With MGGAC, we obtain for SrPdNiGa5 (Imm2, No. 44) a density of states within about 0.2 eV of the Fermi level of 0.272 states/eV per atom.

Calculations on Ni5Si (Cmmm, No. 65) (ε_biax = +1.6% in the (001) plane, all other strains zero) with r²SCAN yield a density of states within about 0.2 eV of the Fermi level of 0.826 states/eV per atom, a spin polarisation near the Fermi level of -52.45 % and a largest spin moment on one atom of 0.434 μB.

With AM05, we obtain for YNi2 (Fd-3m) a density of states within about 0.2 eV of the Fermi level of 0.493 states/eV per atom.

Calculations on ZrPd2In (P4/mmm, No. 123) with HSE06 yield a density of states within about 0.2 eV of the Fermi level of 0.423 states/eV per atom, a mean Fermi velocity of 4.587 10⁵ m/s, a shear modulus (Hill average) of 36.90 GPa, a Young's modulus (Hill average) of 100.4 GPa, an elastic constant C11 of 167.1 GPa and an elastic constant C12 of 117.5 GPa.

Calculations on PbHg2Te3 (P-3m1, No. 164) with r2SCAN+rVV10 yield a density of states within about 0.2 eV of the Fermi level of 0.287 states/eV per atom.

Calculations on V2Ir3Zn (P4/mmm, No. 123) (P = 3 GPa) with PBEsol yield a density of states within about 0.2 eV of the Fermi level of 0.882 states/eV per atom.

Calculations on HfZrVN2 (Cm, No. 8) with AM05 yield a density of states within about 0.2 eV of the Fermi level of 0.417 states/eV per atom.

With r2SCAN+rVV10, we obtain for Ni3P2 (P-4m2, No. 115) (under uniaxial strain of +2% in the [100] direction) a density of states within about 0.2 eV of the Fermi level of 0.717 states/eV per atom, an energy relative to the unstrained cell of 1.494 meV/atom and a uniaxial stress, positive in tension of 1.749 GPa.

Calculations on NiAgAl3 (Cm, No. 8) with r²SCAN yield a density of states within about 0.2 eV of the Fermi level of 0.262 states/eV per atom.

With HSE06, we obtain for Co3NiAl6 (Amm2, No. 38) (at the lattice parameters of Ru3NiAl6) a density of states within about 0.2 eV of the Fermi level of 0.136 states/eV per atom, a spin polarisation near the Fermi level of 37.40 % and a largest spin moment on one atom of 1.522 μB.

Calculations on PdAu2Zn5 (I4/mmm, No. 139) (P = 12 GPa) with LAK yield a density of states within about 0.2 eV of the Fermi level of 0.201 states/eV per atom.

With OFR2, we obtain for Hf2TiRu (P4/mmm, No. 123) (ε_biax = +1.5% in the (001) plane, all other strains zero) a density of states within about 0.2 eV of the Fermi level of 1.292 states/eV per atom, a mean Fermi velocity of 2.835 10⁵ m/s, an energy relative to the unstrained cell of 7.990 meV/atom and a mean in-plane stress, positive in tension of 5.163 GPa.

Calculations on hexagonal close-packed Ni (-2% (10-10) biaxial strain) with LDA (VWN) yield a density of states within about 0.2 eV of the Fermi level of 1.990 states/eV per atom, a mean Fermi velocity of 1.932 10⁵ m/s, a spin polarisation near the Fermi level of -82.44 % and a largest spin moment on one atom of 0.613 μB. When unstrained Ni (fcc, Fm-3m) is measured, the ordered moment is 0.6 μB (for Ni, 0 K, neutron diffraction).

With PBEsol, we obtain for Cu3AsS4 (P-43m, No. 215) (-2% (111) biaxial strain) a density of states within about 0.2 eV of the Fermi level of 0.296 states/eV per atom, an energy relative to the unstrained cell of 6.590 meV/atom and a mean in-plane stress, positive in tension of -2.994 GPa.

With optPBE-vdW, we obtain for Hf3B2N (P-3m1, No. 164) (at the lattice parameters of Hf3C2N) a density of states within about 0.2 eV of the Fermi level of 0.240 states/eV per atom.

With TM, we obtain for Sr2ZrPt3Sb4 (P-4m2, No. 115) (ε_biax = +2.4% in the (001) plane, all other strains zero) a density of states within about 0.2 eV of the Fermi level of 0.448 states/eV per atom and a mean in-plane stress, positive in tension of 4.248 GPa.

Calculations on ScGaAl2As4 (C2/m, No. 12) with PBEsol yield a density of states within about 0.2 eV of the Fermi level of 0.317 states/eV per atom.

With PBEsol, we obtain for ordered Sn0.5Si0.125Ge0.375 (R3m, No. 160) (under uniaxial strain of +0.75% in the [0001] direction) a density of states within about 0.2 eV of the Fermi level of 0.138 states/eV per atom, an energy relative to the unstrained cell of 0.333 meV/atom and a uniaxial stress, positive in tension of 0.630 GPa.

With mBEEF, we obtain for Pt2Pd3Si4 (P3m1, No. 156) a density of states within about 0.2 eV of the Fermi level of 0.377 states/eV per atom.

With PBEsol, we obtain for Ba2ScAuS6 (Fm-3m) a density of states within about 0.2 eV of the Fermi level of 0.559 states/eV per atom.

With BEEF-vdW, we obtain for CaMg6Lu (P-6m2, No. 187) a density of states within about 0.2 eV of the Fermi level of 0.756 states/eV per atom, a shear modulus (Hill average) of 13.16 GPa, a Young's modulus (Hill average) of 35.11 GPa, an elastic constant C11 of 49.68 GPa, an elastic constant C12 of 38.53 GPa and an elastic constant C13 of 15.46 GPa.

Calculations on VSnO2 (R-3m, No. 166) with r2SCAN+SOC yield a density of states within about 0.2 eV of the Fermi level of 0.413 states/eV per atom, a largest spin moment on one atom of 1.798 μB and a largest orbital moment on one atom, in size of 0.033 μB.

With r²SCAN, we obtain for Sr3BiO6 (R-3) (+0.5% uniaxial strain along [0001]) (remark: doubtful: the average over energy may be far from the value at the Fermi level itself, and can even change the other way) a density of states within about 0.2 eV of the Fermi level of 1.187 states/eV per atom.

With r²SCAN, we obtain for Sc5RhNi4 (P4/mmm, No. 123) a density of states within about 0.2 eV of the Fermi level of 0.571 states/eV per atom.